DFT results

r2SCAN+rVV10 gives a freestanding (-111)-oriented monoclinic ZrO2 (P21/c) thin film with a thickness of 3 cation layers (adsorbate density 4 H2O/44 Å² on each face) (remark: not checked against measurements; some molecules are loosely bound and turn easily; sensitive to the arrangement of H) an abs. face-to-face vacuum-level offset of 0.92 eV and an ionisation energy change ΔIE from the bare film (bulk band-edge reference, two-face average) of -1.05 eV.

DFT (LDA) gives Er-substituted Pbca Hf0.5Zr0.5O2 (antipolar orthorhombic), Er/(all cations) = 6.25%, compensating O vacancy site fraction = 1.56% (fully relaxed, single Hf15Zr15Er2O63 SQS) (remark: not checked against measurements) a total energy relative to the ferroelectric orthorhombic phase (Pca21) of -12.2 meV per formula unit.

r2SCAN + Boltzmann transport with a constant mean free path predicts that MoNiP2 (space group P63/mmc) (r2SCAN structure) (remark: this method missed its lab check; the mean Hall coefficient's sign depends on the scattering that is assumed; the bands' parts of the mean Hall coefficient nearly cancel, so unequal scattering could change even its sign) has a weak-field ordinary Hall coefficient at 295 K with the magnetic field along the a axis of 2.23 ×10⁻¹⁰ m³/C, an ordinary Hall coefficient R0 in the low-field limit (T = 295 K, H ∥ c, negative for electrons) of -9.69 ×10⁻¹⁰ m³/C and a directional mean of the ordinary Hall coefficient for ωcτ ≪ 1 at 295 K (RH < 0 for electrons) of -1.74 ×10⁻¹⁰ m³/C.

B2GP-PLYP-D3(BJ)//ωB97X-D3(BJ) predicts that gaseous Ta(NMe2)2 (name: bis(dimethylamido)tantalum) (remark: not checked against measurements; a ground state's spin is unsure) has an ionization energy (adiabatic) of 5.71 eV.